DFT results

With DFT-r2SCAN, we obtain for Na<sub>26</sub>GaNb<sub>7</sub>O<sub>32</sub> (No. 1) (element: Na) a binding energy E<sub>b</sub> of the least strongly bound sodium atom of 1.32 eV, a deinsertion voltage for the most easily removed sodium atom of 1.32 V, a V(pristine) − V(with one vacancy) for the most weakly bound Na atom of 13.4 Å3 and a change in total magnetization of the cell upon extraction of one sodium atom of 1 μ_B.

Calculations on Na<sub>3</sub>Ga<sub>2</sub>(PO<sub>4</sub>)<sub>2</sub>F<sub>3</sub> (No. 63) (element: Na) with DFT-r2SCAN yield a binding energy E<sub>b</sub> of the least strongly bound sodium atom of 5.09 eV, a deinsertion voltage for the most easily removed sodium atom of 5.09 V, a V(pristine) − V(with one vacancy) for the most weakly bound Na atom of 0.1 Å3, a change in total magnetization of the cell upon extraction of one sodium atom of 0.99 μ_B and a potential at which sodium deinsertion begins of 5.09 V.

With DFT-r2SCAN, we obtain for Na<sub>3</sub>CdSbO<sub>5</sub> (No. 2) (element: Na) a binding energy E<sub>b</sub> of the least strongly bound sodium atom of 4.10 eV, a deinsertion voltage for the most easily removed sodium atom of 4.10 V, a V(pristine) − V(with one vacancy) for the most weakly bound Na atom of -0.6 Å3, a change in total magnetization of the cell upon extraction of one sodium atom of 1 μ_B and a potential at which sodium deinsertion begins of 4.10 V.

With DFT-r2SCAN, we obtain for Na<sub>8</sub>CdSb<sub>2</sub>O<sub>10</sub> (No. 2) (element: Na) a binding energy E<sub>b</sub> of the least strongly bound sodium atom of 1.98 eV, a deinsertion voltage for the most easily removed sodium atom of 1.98 V, a V(pristine) − V(with one vacancy) for the most weakly bound Na atom of 9.4 Å3 and a change in total magnetization of the cell upon extraction of one sodium atom of 1 μ_B.